First-principles data

Crystal, Space group, System, experiment, Functional, Remark, Result
Ti4CoNiAl5, Pm, -, -, MS-PBEl, -, ΔHf -0.4 eV/atom
Pt2S2SeTe, Cm, "neutral Se-on-Te antisite (site 2 of 2), 36-atom cell", -, LDA, -, D(E) averaged from about 0.4 eV below to about 0.4 eV above EF 0.231 states/eV per atom
Hf2Ni2Ga(1 0 1) slab, P4/mbm, 11.8-Å-thick slab, -, r2SCAN, -, vacuum work function 3.6 eV
RuRh2Pd(11-20) slab, R-3m, 4.0-Å-thick slab, -, HSE06, -, calculated VBM–CBM gap 0.0 eV
Ir5Rh3, Cmmm, "Rh-site Ag (Ag_Rh) (next to 10 Ir and 2 Rh), 1 in every 12 substituted", -, rev-vdW-DF2, -, D(E) averaged from about 0.4 eV below to about 0.4 eV above EF 1.103 states/eV per atom
La3IrAu, Cmcm, -, -, SevenNet-0 (machine-learned potential), -, bulk elastic modulus 46 GPa
AuAl, P4/nmm, -, AuAl (β): formation enthalpy -77.4 kJ/mol, r2SCAN+D4, -, ΔHf -0.4 eV/atom
Y2Ge, P31m, "neutral Y vacancy defect (Vac_Y) (12-fold site), supercell of 27 atoms, under yttrium-rich conditions", -, PET-OMat-S (machine-learned potential), -, formation energy E_f 1.5 eV
Ba2Y2TeSe3H2, Fmmm, -, -, PBEsol, -, volume per atom 27 Å³/atom
Cs2SrMnBr6(10-10) slab, P-3m1, 20.0-Å-thick slab, -, WC, doubtful: it includes the strain energy of another functional's geometry, surface energy σ 0.1 J/m^2
CaNi3Al2, P6/mmm, "Ca-site Zr (Zr_Ca), 1 in every 6 substituted", -, HSE06, -, substitution energy E_sub 0.1 eV
Nb3W2Mo2, R-3m, -, -, HSE06, -, D(E) averaged from about 0.2 eV below to about 0.2 eV above EF 0.464 states/eV per atom
Sc4Au3In(11-20) slab, R-3m, 4.8-Å-thick slab, -, PBEsol, -, surface energy σ 1.2 J/m^2
Ge3AsP2, C2/m, "In substituting for Ge (next to 1 Ge and 3 P), 1 in 18", -, SCAN+rVV10, doubtful: it includes the strain energy of another functional's geometry, substitution energy E_sub 0.3 eV
Ba2TiTaO6, Fm-3m, "neutral Ti vacancy defect (Vac_Ti), cell size N_atoms = 40", -, r2SCAN, -, D(E) averaged from about 0.4 eV below to about 0.4 eV above EF 0.001 states/eV per atom
Hf2ZrIrAu2Al3, Amm2, "(010) surface, 17.5 Å film", -, r2SCAN, -, average nearest-neighbor distance 2.624 Å; film thickness measured between the outermost atomic centers 16.01 Å; minimum interatomic distance 2.521 Å